MgZn3Se4 in P-43m, on the lattice of MgZn3S4 by HISS+SOC → calculated smallest valence-to-conduction band gap at the same k-point 3.660 eV
MgZnO2 in P3m1, -2% biaxial strain in the (0001) plane by r²SCAN → unit cell dimension a 3.194 angstrom, lattice parameter c 10.50 angstrom, D_calc 4.357 g/cm³, average nearest-neighbour interatomic distance 1.956 angstrom, shortest O nearest-neighbour distance 1.943 angstrom, longest O–X distance (X = first-shell neighbor) 1.977 angstrom
B2PAs in Pmc21, +2.4% biaxial strain in the (001) plane by HSE06 → V/N 13.1 Å³ per atom
zincblende beryllium oxide by r²SCAN → low-frequency dielectric constant 6.9; vs experimental value: BeO (P63mc): static permittivity = 6.5 (ceramic, at 1 MHz)
AlB2-type TiB2 in P6/mmm by GGA-PBEsol (remark: doubtful: two programs disagree under PBEsol) → ρ(300 K) 6.4 μΩ·cm; vs experimental value: resistivity = 9 μΩ cm (C32 hexagonal)
c-titanium disulfide by GGA-PBEsol → VRH shear modulus G 31.50 GPa, Young's modulus (Voigt–Reuss–Hill average) 78.79 GPa, elastic stiffness c11 82.76 GPa, elastic stiffness c12 37.58 GPa, elastic stiffness c44 39.36 GPa, Poisson's ratio from the Hill-averaged bulk and shear moduli 0.251
AlCuZn2 in P63/mmc by HSE06 → calculated band-gap energy 0.00 eV
Ru3IrNi2 in P3m1 by AM05 → V/N 12.6 Å³ per atom